Simulation summary

| Crystal | Symmetry | Method | Result |
|---|---|---|---|
| NiSnNb2O8 | C2/m | GGA-PBE | cell parameter a 8.900 angstrom; length of lattice vector b 5.921 angstrom; c-axis lattice parameter 6.394 angstrom; ρ_calc 4.843 g/cc; mean NN distance 1.882 angstrom; conventional unit cell angle β 91.53 ° |
| Rb4HCl3 | P4/mmm | GGA-PBEsol | cell parameter a 4.567 angstrom; c-axis lattice parameter 12.82 angstrom; ρ_calc 2.788 g/cc; mean NN distance 3.153 angstrom |